First-principles data

* SrAs2 in P21/m, #11: r2SCAN+rVV10 V/N 25.5 Å³/atom
* MnGe2O6 in C2/c, #15: r2SCAN+U V/N 11.9 Å³/atom
* Mg3TiIr4 in P4/mmm, #123: DFT (r2SCAN) V/N 14.6 Å³/atom
* Ca10(CO3)(PO4)6 in P1, #1: DFT (r2SCAN) V/N 12.3 Å³/atom